Calculated properties

Bi2RuAlO6 [P4/mmm] | PBEsol | formation energy: -1.47 eV per atom
Sr3Mn2O5F2 [I4/mmm] | PBE+U | formation energy: -2.96 eV per atom